At the r2SCAN meta-GGA level, BaPd4SnP2 (P4/mmm) shows an electrons per atom (filled shells, Ba 5p) of 6.0, a band centre from the Fermi level (filled shells, Ba 5p) of -13.86 eV, an electrons per atom (filled shells, Pd 4d) of 9.3, a band centre from the Fermi level (filled shells, Pd 4d) of -3.62 eV, an electrons per atom (filled shells, Sn 5s) of 1.5 and a band centre from the Fermi level (filled shells, Sn 5s) of -7.69 eV.

According to r2SCAN+rVV10, GaHTe (Cm, #8) has a band centre from the valence band top (filled shells, Te 5s) of -10.84 eV, an electrons per atom (filled shells, Te 5p) of 4.2 and a band centre from the valence band top (filled shells, Te 5p) of -2.36 eV.

At the r2SCAN meta-GGA level, Ag3Cr2TiSe6 (C2/m) shows a volume of 22.9 Å³/atom.

At the r2SCAN meta-GGA level, Cr2CeIO8 (Cmmm, #65) shows a field gradient Vzz (Cr) of 3.18 ×10²¹ V/m², a field gradient's asymmetry (Cr) of 0.77, a quadrupole coupling size (Cr) of 11.5 MHz, a highest NQR line (Cr) of 6.32 MHz, a field gradient Vzz (I) of 9.74 ×10²¹ V/m² and a field gradient's asymmetry (I) of 0.33.

At the r2SCAN meta-GGA level, PtLa2Ge (P2_1/m, #11) (remark: metallic, and in good metals electrons carry most of the heat) shows a bulk over shear modulus of 2.67, a longitudinal sound speed of 3.57 km/s, a transverse sound speed of 1.79 km/s, a mean sound speed of 2.00 km/s, a Debye temperature of 199 K and a minimum lattice thermal conductivity of 0.44 W/(m K).

At the r2SCAN meta-GGA level, PdNi3Zr2HfAs4 (Pm, #6) shows a nearest neighbours (Ni–As) of 2.35 Å, a nearest neighbours (Pd–As) of 2.52 Å, a nearest neighbours (Zr–As) of 2.62 Å and a nearest neighbours (Hf–As) of 2.73 Å.

At the r2SCAN+rVV10 level, BiLa4NSe2 (Cmcm, #63) shows a plasma frequency of 2.05 eV, a rms Fermi velocity of 2.91 ×10⁵ m/s, a resistivity times mean free path of 35.7 ×10⁻¹⁶ Ω m², a lowest plasma frequency of 1.35 eV, a highest plasma frequency of 2.33 eV and a resistivity times mean free path along best axis of 27.8 ×10⁻¹⁶ Ω m².

At the r2SCAN meta-GGA level, IrSrGe (P2_13, #198) shows a volume of 24.0 Å³/atom.

At the r2SCAN+rVV10 shifted to the HSE06 gap level, CsIn4Cl5 (C2/m) shows a refractive index at long wavelengths of 2.11, an electronic permittivity of 4.46, a refractive index at 589 nm of 2.27, a birefringence at long wavelengths of 0.016, a birefringence at 589 nm of 0.034 and an onset of direct absorption at 1 per μm of 2.70 eV.

At the r2SCAN meta-GGA level, In2Au4Ge (P-1, #2) shows a plasma frequency of 4.67 eV, a rms Fermi velocity of 7.29 ×10⁵ m/s, a resistivity times mean free path of 17.4 ×10⁻¹⁶ Ω m², a lowest plasma frequency of 4.50 eV, a highest plasma frequency of 4.84 eV and a resistivity times mean free path along best axis of 16.6 ×10⁻¹⁶ Ω m².

At the r2SCAN meta-GGA level, Pt3MgCa3 (Cmcm, #63) shows a nearest neighbours (Mg–Pt) of 2.63 Å, a nearest neighbours (Pt–Pt) of 2.67 Å and a nearest neighbours (Ca–Pt) of 3.01 Å.

According to r2SCAN+U, brownmillerite-type Fe2Sr2O5 (Ima2, #46) has a hole mass (along c) of 0.40 m_e and a hole mass (along b) of 0.63 m_e.

At the r2SCAN meta-GGA level, TlGeIO6 (P312, #149) shows an electron effective mass of 0.48 m_e.

At the r2SCAN meta-GGA level, SrTa2O11P2 (R-3m, #166) shows a nearest neighbours (P–O) of 1.50 Å, a nearest neighbours (Ta–O) of 1.88 Å and a nearest neighbours (Sr–O) of 2.73 Å.

According to r2SCAN meta-GGA, In2CuSbO6 (R3, #146) has a bulk modulus of 130 GPa.

At the r2SCAN meta-GGA level, AlGaY2Ge (Pmmn, #59) shows a plasma frequency of 2.68 eV, a rms Fermi velocity of 4.27 ×10⁵ m/s, a resistivity times mean free path of 31.9 ×10⁻¹⁶ Ω m², a lowest plasma frequency of 2.49 eV, a highest plasma frequency of 2.78 eV and a resistivity times mean free path along best axis of 30.1 ×10⁻¹⁶ Ω m².

At the r2SCAN meta-GGA level, AlGa5La6 (Immm, #71) shows an electrons per atom (filled shells, La 5d) of 2.2, a band centre from the Fermi level (filled shells, La 5d) of -1.89 eV, an electrons per atom (filled shells, La 4f) of 0.2, a band centre from the Fermi level (filled shells, La 4f) of -0.98 eV, an electrons per atom (filled shells, Ga 4s) of 1.2 and a band centre from the Fermi level (filled shells, Ga 4s) of -5.87 eV.

At the r2SCAN meta-GGA level, InRuCo2C (P4/mmm, #123) shows a plasma frequency of 2.52 eV, a rms Fermi velocity of 2.82 ×10⁵ m/s, a resistivity times mean free path of 23.4 ×10⁻¹⁶ Ω m², a lowest plasma frequency of 2.18 eV, a highest plasma frequency of 2.67 eV and a resistivity times mean free path along best axis of 20.6 ×10⁻¹⁶ Ω m².

At the r2SCAN meta-GGA level, La4Au2O9 (Pbcn) shows an energy above hull of 7 meV/atom, a cohesive energy of 5.84 eV/atom, a density of 7.79 g/cm³ and a formation energy with spin-orbit coupling of -2.649 eV/atom.

At the r2SCAN+rVV10 shifted to the HSE06 gap level, In2LiS3I (Cm, #8) shows a calculated onset above band gap of 0.36 eV, an onset of direct absorption at 10 per μm of 3.62 eV, a direct absorption at 589 nm of 0.00 per μm and an efficiency of an ideal solar cell 0.5 μm thick by direct absorption of 11.2 %.

According to r2SCAN+U, ilmenite-type MnNaCl3 has a magnetic moment of 0.00 μB/atom.

According to r2SCAN meta-GGA, OsAc2NaO6 (P2_1/c, #14) has a hole mass (at 26° from [101]) of 2.6 m_e, a hole mass (along b) of 4.7 m_e and a hole mass (at 9° from [10−1]) of 7.0 m_e.

According to r2SCAN meta-GGA, AlGaAu2Ba (I-4m2, #119) has a resistivity times mean free path along worst axis of 24.5 ×10⁻¹⁶ Ω m².

At the HSE06 hybrid DFT level, RhGaSe3 (P2_1/m, #11) shows a calculated least direct gap of 1.60 eV and a calculated band gap with spin-orbit coupling of 1.40 eV.

According to r2SCAN+SOC, RuMn2Cr (Fm-3m, #225) has an orbital moments (spins along a, Cr) of -0.010 μB, an orbital moments (spins along a, Mn) of 0.013 μB and an orbital moments (spins along a, Ru) of -0.037 μB.

At the r2SCAN+U level, VY2O5 (C2/c, #15) shows an elastic constant (C11) of 194 GPa, an elastic constant (C12) of 73.5 GPa, an elastic constant (C13) of 77.3 GPa, an elastic constant (C22) of 162 GPa, an elastic constant (C23) of 21.6 GPa and an elastic constant (C33) of 186 GPa.

At the r2SCAN meta-GGA level, TiTaSbO6 (P-31c) shows a field gradient Vzz (Ti) of 0.82 ×10²¹ V/m², a field gradient's asymmetry (Ti) of 0.00, a quadrupole coupling size (Ti) of 4.88 MHz, a highest NQR line (Ti) of 1.05 MHz, a field gradient Vzz (Ta) of 10.9 ×10²¹ V/m² and a field gradient's asymmetry (Ta) of 0.00.

According to r2SCAN+rVV10, UYTl2Se4 (P2/m, #10) has a band centre from the valence band top (filled shells, U 5f) of -0.55 eV, an electrons per atom (filled shells, Se 4p) of 4.6 and a band centre from the valence band top (filled shells, Se 4p) of -3.63 eV.

At the r2SCAN+rVV10 level, C4H4BrN2O3Rb (P2_1/c, #14) shows a nearest neighbours (N–H) of 1.03 Å, a nearest neighbours (C–H) of 1.09 Å, a nearest neighbours (C–O) of 1.22 Å, a nearest neighbours (H–Br) of 2.24 Å and a nearest neighbours (Rb–O) of 2.91 Å.

According to r2SCAN meta-GGA, Hg3TlF7 (C2/m, #12) has a volume of 16.3 Å³/atom.

According to r2SCAN meta-GGA, VPaO4F (C2/m, #12) has an electrons per atom (filled shells, Pa 6d) of 1.4, a band centre from the valence band top (filled shells, Pa 6d) of -6.03 eV, an electrons per atom (filled shells, Pa 5f) of 1.4, a band centre from the valence band top (filled shells, Pa 5f) of -4.60 eV, an electrons per atom (filled shells, V 3d) of 3.0 and a band centre from the valence band top (filled shells, V 3d) of -4.31 eV.

At the r2SCAN meta-GGA level, In2Pd2Zr (Pmmn, #59) shows a wavelength (dip in reflectance) of 390 nm and a reflectance (dip in reflectance) of 43 %.